Computed values

Crystal	Symmetry	Case	Theory	Remark	Result
C2/m CuAl(001), Al termination, smooth bare surface	-	cut with its top layer 0.22 Å above the next (Al) layer, termination variant 1, primitive surface cell, cell with β = 125°	r²SCAN	not checked against measurements; the bare face reconstructs in a wider cell	electron interband reflection coefficient 0.31
amorphous Al2O3 with 7.2 OH per nm²	-	reaction [C4H9O3P]H* + Mo(NtBu)2(NMe2)2 → [C4H9O3P]Mo(NtBu)2(NMe2)* + HNMe2 (Mo(NtBu)2(NMe2)2 = bis(tert-butylimido)bis(dimethylamido)molybdenum) at a full inhibitor layer of butylphosphonic acid (bound by BuPO3H2 + OH* → PC4H10O3* + H2O; 5.4 per nm²), 1.11 nm² cell	optB88-vdW//r²SCAN+rVV10	not checked against measurements; a chelated product may be lower; one patch of a glass that a learned potential made; the reference layer relaxed to a lower form; the slab has a lower form	ΔE_r for forming the adsorbed products from the non-interacting reactants -0.44 eV; energy of the separated products relative to the separated reactants -0.02 eV
gaseous CF2BrI	-	name: bromodifluoroiodomethane	ωB97M-V//ωB97X-D3(BJ)	-	I 5p contribution to the orbital occupied by the extra electron at the optimized anion geometry 43 %; C 2s contribution to the orbital occupied by the extra electron at the optimized anion geometry 17 %; C 2p contribution to the orbital occupied by the extra electron at the optimized anion geometry 16 %; Br 4p contribution to the orbital occupied by the extra electron at the optimized anion geometry 12 %; F 2p contribution to the orbital occupied by the extra electron at the optimized anion geometry 6 %; fraction of the excess-electron orbital not spanned by the occupied free-atom shells at the anion equilibrium geometry 4 %
L12 ScGa3	Pm-3m	r2SCAN structure	HSE06 + Boltzmann transport with a constant relaxation time	the same calculation in r2SCAN missed its lab check on Hall coefficients for a constant mean free path	ordinary R_H at 295 K (low-field limit, negative if electron-like) -2.95 ×10⁻¹⁰ m³/C
monoclinic HfO2	-	O vacancy, uncharged defect on a 4-coordinated O site	r²SCAN	a lower structure may have been missed; this charge state may not be the stable one	shortest vacancy–Hf distance 2.12 Å; vacancy–Hf distance (2nd nearest Hf atom) 2.14 Å; Hf–vacancy separation for the 3rd to 4th closest Hf atoms 2.23 Å; vacancy–O distance (2 nearest O atoms) 2.50 Å; distance from the vacancy to the 3rd nearest O atom 2.58 Å
amorphous indium gallium zinc oxide with an atomic ratio of In:Ga:Zn = 1:1:2	-	O atom (neighbours Zn at 1.82 Å (which has 3 O), Zn at 1.91 Å (4 O), In at 2.06 Å (5 O); 3.4 Å from the defect) at an O vacancy (charge +1; the missing O was bonded to 1 In and 3 Zn; nearest metals Zn at 1.9 Å, In at 1.9 Å, Zn at 2.3 Å, Zn at 2.5 Å and Zn at 3.5 Å)	LAK on r²SCAN geometries	a learned potential made the glass; this form is never the stable one in HSE06	s-channel spin population in the atom's projector augmented-wave sphere 0.005 electrons; p-electron spin moment of the atom within its PAW sphere 0.081 electrons
low-cristobalite SiO2 (101) facet terminated by single silanols at 4.9/nm²	-	N atom (bonded to 2 C and Al; accepting an H bond from O; one of 2 alike) of intact adsorbed Al(NMe2)3, coverage 0.61 × 10¹⁴ cm⁻²	HSE06 ΔSCF on r²SCAN+rVV10 geometries	its lab check passed, but had no case like this; at best metastable, as a reacted form is lower	N 1s binding energy (referenced to the vacuum level of the adsorbate-free surface, calibrated to one measured line) 403.59 eV
V2N	P-31m	Al on V's site	optB86b-vdW on r²SCAN geometries	not checked against measurements	E_sol(Al), μ_Al = E_bulk(Al), μ_V = E_bulk(V) 1.25 eV
NbBr5 adsorbed on the Si-terminated NbSi2(10-12) surface	-	-	r²SCAN+rVV10//rev-vdW-DF2	the same calculation in rev-vdW-DF2 missed its lab check; some starts fell apart, so it may be short-lived	binding energy to the surface (negative if bound) -2.97 eV; formation energy with Nb(s), HBr(g) and H2(g) as reference states -6.87 eV
4H-SiC	-	phosphorus–vacancy complex (PSi–VC), 4H polytype, charge 0, spin 1/2, on the quasi-cubic site of C and the quasi-cubic site of Si, about Cs symmetry, nucleus: C with 4 Si at 1.87 to 1.89 Å, 1.89 Å from the atom with the most spin	HSE	-	isotropic ¹³C hyperfine coupling constant 20.5 MHz; dipolar part of the ¹³C hyperfine interaction, (A∥ − A_iso)/2 3.82 MHz; net unpaired spin inside the atomic Voronoi polyhedron 0.041 electrons; net s-electron spin within the atom's projector augmented-wave sphere 0.003 electrons; atomic p spin population ρ_p (PAW sphere) 0.017 electrons
bare Mo(110)	-	C atom (bonded to H and 2 C, and to Mo of the surface; C-C 1.43 to 1.45 Å, C-surface Mo 2.58 Å) of intact adsorbed aniline, coverage 0.89 per nm²	r²SCAN ΔSCF on r²SCAN+rVV10 geometries	its lab check passed, but had no case like this	binding energy of the C 1s photoemission line (zero at the Fermi level, calibrated using one measured line) 284.63 eV
clean Pt(111) surface	-	reaction HfCp2Me2 → Hf(C5H5)2Me* + Me* (HfCp2Me2 = bis(cyclopentadienyl)dimethylhafnium), 1.07 nm² periodic slab model	r²SCAN+rVV10	not checked against measurements; its electronic state is in doubt	ΔE_r for forming the adsorbed products from the non-interacting reactants -3.29 eV